DFT results

gaseous OsF5⁻, quintet, anion of: osmium pentafluoride by r2SCAN-D4//ωB97X-D3(BJ) -> electronic energy of the triplet state with respect to the quintet state 0.53 eV
gaseous CoOI2⁻, quintet, anion of: diiodooxocobalt by r2SCAN-D4//ωB97X-D3(BJ) (remark: the triplet is spin-contaminated, so the true gap may differ much) -> electronic energy of the triplet state with respect to the quintet state 0.87 eV
gaseous Mo(PF3), name: (trifluorophosphine)molybdenum by B2GP-PLYP-D3(BJ)//ωB97X-D3(BJ) (remark: the triplet is spin-contaminated, so the true gap may differ much; a ground state's spin is unsure) -> electronic energy of the triplet state with respect to the quintet state 0.50 eV
gaseous RuF2(OH)⁻, quintet, anion of: difluoro(hydroxo)ruthenium by B2GP-PLYP-D3(BJ)//ωB97X-D3(BJ) (remark: a ground state's spin is unsure) -> electronic energy of the triplet state with respect to the quintet state 0.08 eV